Calculated properties

r2SCAN+U predicts that nickel(II) stannate (space group R3c, #161) has an AFM–PM transition temperature TN of 51 K, a mean-field transition temperature TMF of 71 K, a Weiss temperature of -73 K, a width of the magnon spectrum of 18 meV and a maximum magnon propagation speed of 6.4 km s⁻¹.
HSE06 gives NaB4O8H5F2 (space group P-1, #2) a calculated E_gap of 8.14 eV.
r2SCAN+SOC predicts that Rb2GeSe3 (space group C2/m, #12) has a spin splitting ΔEVB of 0.00 meV, a spin-splitting parameter α of the valence band of 0.00 eV Å, a spin splitting of the conduction band of 0.00 meV and a linear spin-splitting coefficient of the conduction band of 0.00 eV Å.
r2SCAN predicts that ZnPt6Pd2 (space group P42/mnm, #136) has an interband ε2 at 0.5 eV of 168, an interband ε2 at 0.75 eV of 89, an interband ε2 at 1 eV of 55, an interband ε2 at 1.25 eV of 37, an interband ε2 at 1.5 eV of 30 and an interband ε2 at 2 eV of 19.
r2SCAN gives Ta3B2 (space group P4/mbm) an intraband plasma frequency of 4.74 eV, a Fermi velocity vF (rms) of 6.65 ×10⁵ m/s, a product of resistivity and mean free path of 15.3 ×10⁻¹⁶ Ω m², a ħω_p,min of 4.32 eV, a highest plasma frequency ωp in any direction of 5.49 eV and a figure of merit ρλ along the optimal transport axis of 11.8 ×10⁻¹⁶ Ω m².
r2SCAN gives Zn2FeMn (space group I4/mmm, #139) an EFG Vzz (Mn) of 3.78 ×10²¹ V/m², an electric field gradient asymmetry η at the manganese nucleus of 0.00, an absolute value of eQV_zz/h at the manganese nucleus of 30.2 MHz, a highest zero-field quadrupole resonance frequency of the Mn nuclei of 9.05 MHz, an EFG Vzz (Fe) of 6.68 ×10²¹ V/m² and an electric field gradient asymmetry η at the iron nucleus of 0.00.
r2SCAN+rVV10 predicts that RaSbO2At (space group Cmcm, #63) has an energy above the ground-state hull of 0.0 meV atom⁻¹, a mass density of 7.36 g/cc and a DFT+SOC formation energy of -1.908 eV/atom.
r2SCAN predicts that Ba3Rh4Ga4 (space group I-43m) has an incompressibility of 81 GPa.